Calculated properties

[r2SCAN] monoclinic Pb8S5Se3 (P2/m): a-axis lattice constant = 7.420 Å, unit cell dimension b = 8.551 Å, lattice constant c = 7.420 Å